Calculated properties

tetragonal ZnBeSiO<sub>4</sub> (I-4) / r²SCAN / ρ<sub>calc</sub>: 3.89 g/cm3 / energy above the lowest-energy combination of other phases: 31 meV/atom / cohesive energy of the solid: 5.65 eV atom⁻¹
orthorhombic NaCaAlAs<sub>2</sub> (Cmc2<sub>1</sub>) / r²SCAN+rVV10 / ρ<sub>calc</sub>: 3.30 g/cm3 / cohesive energy of the solid: 3.55 eV atom⁻¹
orthorhombic Ca<sub>6</sub>Au<sub>5</sub> (Immm) / r²SCAN / ρ<sub>calc</sub>: 7.25 g/cm3 / energy above the lowest-energy combination of other phases: 52 meV/atom / cohesive energy of the solid: 3.45 eV atom⁻¹ / electronic density of states at the Fermi level N(E<sub>F</sub>): 0.73 per eV per atom
tetragonal Cu<sub>23</sub>Au<sub>7</sub>Tl<sub>2</sub> (I4/mmm) / r²SCAN / ρ<sub>calc</sub>: 11.95 g/cm3 / energy above the lowest-energy combination of other phases: 41 meV/atom / cohesive energy of the solid: 3.67 eV atom⁻¹ / electronic density of states at the Fermi level N(E<sub>F</sub>): 0.27 per eV per atom
trigonal Bi<sub>2</sub>Cu<sub>4</sub>Sc<sub>3</sub>O<sub>6</sub> (P-3m1) / r²SCAN / ρ<sub>calc</sub>: 6.51 g/cm3 / energy above the lowest-energy combination of other phases: 158 meV/atom / cohesive energy of the solid: 5.27 eV atom⁻¹ / electronic density of states at the Fermi level N(E<sub>F</sub>): 0.14 per eV per atom
trigonal Zn<sub>26</sub>SnTe<sub>27</sub> (P3m1) / r²SCAN+rVV10 / ρ<sub>calc</sub>: 5.65 g/cm3 / energy above the lowest-energy combination of other phases: 27 meV/atom / cohesive energy of the solid: 2.60 eV atom⁻¹
monoclinic Co<sub>4</sub>GaGeAs<sub>2</sub> (Pm) / r²SCAN+rVV10 / ρ<sub>calc</sub>: 8.50 g/cm3 / energy above the lowest-energy combination of other phases: 42 meV/atom / cohesive energy of the solid: 4.31 eV atom⁻¹ / electronic density of states at the Fermi level N(E<sub>F</sub>): 0.23 per eV per atom
rhombohedral Pd<sub>4</sub>Ag<sub>3</sub>Hg (R-3m) / r²SCAN / ρ<sub>calc</sub>: 12.08 g/cm3 / energy above the lowest-energy combination of other phases: 36 meV/atom / cohesive energy of the solid: 3.28 eV atom⁻¹ / electronic density of states at the Fermi level N(E<sub>F</sub>): 0.48 per eV per atom